compound  case  method  remark  energy relative to 0.5 perovskite CaTiO3 + 0.5 perovskite BiScO3 [meV per formula unit]
perovskite CaTiO3 with 4 Bi for Ca and 4 Sc for Ti in 8 formula units  one quasi-random cell, stress-free  r²SCAN+rVV10  not checked against measurements; the perovskite cell's tilts and polarity may come from its cation order  108.2